DFT results

Au1 Ni3 Sb8 (space group R-3, No. 148), neutral antisite antimony on the nickel sublattice (Sb_Ni), 48-atom cell
functional: BEEF-vdW
electronic density of states near the Fermi level (within about 0.4 eV): 0.424 states/eV per atom

Mo2 Nb2 Zr1 (space group Cmcm, No. 63), (0 0 1) surface, 9.3 Å film
functional: HSE03
computed energy gap: 0.0 eV

S1 Sb6 Te8 (space group Cm, No. 8)
functional: r²SCAN+D3(BJ)
cell parameter a: 7.333 Å
b: 12.71 Å
c-axis lattice parameter: 10.57 Å

Au1 Pd4 (space group Immm, No. 71), neutral antisite palladium on the gold sublattice (Pd_Au), 35-atom cell
functional: r2SCAN
mean outward displacement of first-shell atoms from the defect site: -0.017 Å
largest atomic shift in the host crystal: 0.019 Å

Al1 Cu2 Ni1 (space group I4/mmm, No. 139), (1 0 0) surface, 7.0 Å film
functional: vdW-DF2
electronic density of states near the Fermi level (within about 0.2 eV): 0.440 states/eV per atom

Bi2 Ca3 Sb1 (space group P63/mcm, No. 193), titanium substitutional on calcium (Ti_Ca), 16.7% Ti
functional: LDA
remark: doubtful
total spin magnetic moment of the cell: 0.500 Bohr magnetons
maximum local spin moment: 0.479 Bohr magnetons

In4SbSe3 (space group I4/mmm), (100) surface, 8.8 Å film
functional: PBEsol
workfunction: 4.3 eV

V3CrAl5 (space group Imm2)
functional: PBEsol
electronic density of states near the Fermi level (within about 0.4 eV): 0.830 states/eV per atom
spin polarization near EF: 8.28 %
shear modulus (VRH average): 38.97 GPa
Hill-averaged Young's modulus: 106.4 GPa
highest Γ-point phonon frequency of the simulation cell: 373.3 cm-1
maximum local spin moment: 1.056 Bohr magnetons

B2 Mn3 (space group P4/mbm, No. 127), (1 0 1) surface, 5.1 Å film
functional: PET-OMat-S (machine-learned potential)
γ_surf: 3.1 J/m2

Mg5 Pd6 Sn1 (space group P2/m, No. 10)
functional: r2SCAN
cell parameter a: 4.448 Å
b: 6.501 Å
c-axis lattice parameter: 6.994 Å
ρ: 7.568 g/cc
mean NN distance: 2.741 Å
conventional unit-cell parameter β: 107.6 °

Bi2 Cs5 K1 (space group P-6m2, No. 187), neutral antisite potassium on the cesium sublattice (K_Cs) (next to 3 Bi and 6 Cs), 32-atom cell, from the pure elements
functional: r²SCAN+D4
E_form: -0.1 eV

hexagonal YGaO3 (space group P63cm, No. 185)
functional: r2SCAN
electron effective mass: 0.40 m_0

TaVFe4 (space group F-43m), neutral Ta vacancy, 24-atom cell
functional: PBEsol+SOC
remark: doubtful
electronic density of states near the Fermi level (within about 0.4 eV): 1.185 states/eV per atom
maximum magnitude of the site-projected orbital moment: 0.073 Bohr magnetons

Mg4In2AsPN8 (space group Pm)
functional: r2SCAN
elastic Debye temperature θD: 598.1 K

Al8 Hf3 W1 (space group Cm, No. 8), neutral antisite hafnium on the aluminum sublattice (Hf_Al) (site 1 of 4), 36-atom cell, from the pure elements
functional: r2SCAN
E_form: 1.3 eV

Ba1 Cu3 O4 (space group Cmmm, No. 65), lithium substitutional on copper (Li_Cu) (site 1 of 2), 8.33% Li
functional: PBEsol
remark: doubtful: the moment doesn't fit the electron count, so bands are partly filled on this k-mesh
electronic density of states near the Fermi level (within about 0.4 eV): 0.318 states/eV per atom
spin polarization near EF: 11.52 %
total spin magnetic moment of the cell: 2.67 Bohr magnetons
maximum local spin moment: 0.262 Bohr magnetons